Computed values

compound & system & theory & result \\
\hline
fourth transition state in the aqueous cleavage of the Si-Si bond of Si(SiH3)F2-SiH3 (a cluster model of silicon) by HF2⁻ with NH4⁺ & 3 further explicit waters, etchant at 1 mol/L, its parts already together, associative path; at this point: 2 H transfers & B3LYP-D4/C-PCM & Si-Si distance (bond to the leaving group) 5.128 Å; magnitude of the imaginary frequency 414 cm-1 \\
first transition state in the aqueous oxidation of the Si-Si bond of Si(OH)3-SiH2BH3⁻ (a cluster model of boron-doped silicon) by H2O2 & 3 further explicit waters, etchant at 1 mol/L, multistep oxidation; at this point: Si-O forms and 2 H transfers & B3LYP-D4/C-PCM & Si-Si distance (bond to the leaving group) 2.362 Å; magnitude of the imaginary frequency 588 cm-1; Si-O distance (forming bond) 1.917 Å; angle between the forming bond and the bond to the leaving group 88 degrees \\
second transition state in the aqueous cleavage of the Si-Si bond of Si(OH)F2-SiH3 (a cluster model of silicon) by F⁻ & 3 further explicit waters, etchant at 1 mol/L, associative path; at this point: Si-Si breaks & B3LYP-D4/C-PCM & Si-Si distance (bond to the leaving group) 3.310 Å; magnitude of the imaginary frequency 130 cm-1 \\
the third intermediate in the aqueous cleavage of the Si-Si bond of SiH2(SiH3)-SiH3 (a cluster model of silicon) by HF2⁻ & 3 further explicit waters, etchant at 1 mol/L, associative path; at this point: with the bond broken and a new group on the center & B3LYP-D4/C-PCM & Si-Si distance (bond to the leaving group) 5.377 Å \\
second intermediate in the aqueous cleavage of the Si-Si bond of Si(OH)-Si at a corner of a ten-atom cage cut from silicon and capped with H, as on a (111) face (a cluster model of silicon) by HF2⁻ & 3 further explicit waters, etchant at 1 mol/L, associative path; at this point: with the bond broken and a new group on the center & B3LYP-D4/C-PCM & Si-Si distance (bond to the leaving group) 2.910 Å; Si-F distance (new bond) 1.710 Å; angle between the new bond and the bond to the leaving group 178 degrees \\
intermediate in the aqueous oxidation of the Si-Si bond of SiH(OH)2-SiH3 (a cluster model of silicon) by peracetic acid & 3 further explicit waters, etchant at 1 mol/L, multistep oxidation; at this point: adduct & B3LYP-D4/C-PCM & Si-Si distance (bond to the leaving group) 2.393 Å \\
Si(OSiH$_{3}$)(SiH$_{3}$)(OH)–SiH$_{3}$ in aqueous solution & bond at the dash intact, prior to any attack & B3LYP-D4/C-PCM & Si-Si distance (bond to the leaving group) 2.353 Å \\
the first transition state in the aqueous cleavage of the Si-Si bond of Si(OSiH3)2(SiH3)-SiH3 (a cluster model of silicon under its native oxide) by HF2⁻ & 3 further explicit waters, etchant at 1 mol/L, associative path; at this point: Si-F forms & B3LYP-D4/C-PCM & Si-Si distance (bond to the leaving group) 2.344 Å; magnitude of the imaginary frequency 42 cm-1; Si-F distance (forming bond) 2.233 Å; angle between the forming bond and the bond to the leaving group 77 degrees \\
second transition state in the aqueous cleavage of the Si-Si bond of Si(OH)3-SiH3 (a cluster model of silicon) by water (helped by F⁻) & 3 further explicit waters, etchant at 1 mol/L, associative path; at this point: Si-Si breaks and H transfer & B3LYP-D4/C-PCM & Si-Si distance (bond to the leaving group) 3.033 Å; magnitude of the imaginary frequency 139 cm-1 \\